Computed values

## HfSeS [P3m1], sheet, 2 layers
PBE results
electron affinity χ: 5.01 eV